First-principles data

1. KLaTl2I6 in R3: WC (remark: without LO-TO splitting) highest phonon wavenumber at q = 0 (without LO–TO splitting) 132 cm⁻¹